DFT results

Calculations on substitutional Pd on the Al site in wurtzite AlN in P6_3mc (charge +2, spin 1/2, about Cs symmetry, nucleus: N with 3 Al at 1.94 to 1.96 Å and 1 Pd at 1.96 Å, 1.96 Å from the atom with the most spin) with PBEsol on HSE06 geometries yield a ¹⁴N isotropic hyperfine coupling constant of 0.71 MHz, a dipolar hyperfine coupling T of ¹⁴N (A∥ = A_iso + 2T) of 3.70 MHz, a ¹⁴N quadrupole coupling constant e²qQ/h of 4.98 MHz and a Voronoi spin population of the atom of 0.065 electrons.